First-principles data

When CsYIn2I2Br4 (space group P1, #1) is calculated with PBEsol, the ΔE_f is -1.40 eV per atom.
We ran revTPSS on K2ScRuO6 (space group Amm2) (remark: doubtful: it includes the strain energy of another functional's geometry) and found that its ΔE_f is -1.57 eV per atom.
When La3AsPSe (space group C2/c, #15) is calculated with r²SCAN, the ΔE_f is -2.04 eV per atom.
We ran PBEsol on Sr6Bi3IBr2 (space group C2/m) and found that its ΔE_f is -1.39 eV per atom.